Simulation summary

[r²SCAN+rVV10] Cl-covered 4H-SiC(11-20) (bare starting surface, 18.6 Cl nm⁻²), 1.07 nm² cell (remark: a rebuilt layer, which a real surface needn't reach; from a provisional projection): mean Cl-Si ICOHP (added Cl bonded to 1 Si) = -7.55 eV, mean Cl-Si bond order ICOBI (added Cl bonded to 1 Si) = 0.89